DFT results

1. F_1 on Ru(0001): r2SCAN+rVV10 adatom–Ru bond length (shortest) at the lowest-barrier diffusion transition state 2.15 Å, adatom height at the transition state of the easiest hop, relative to the clean surface's outermost atom 1.70 Å, q<sub>Bader</sub>(TS), lowest-barrier hop -0.66 e, adatom local spin magnetic moment, magnitude, by Hirshfeld analysis at the saddle of the minimum-barrier hop 0.00 Bohr magnetons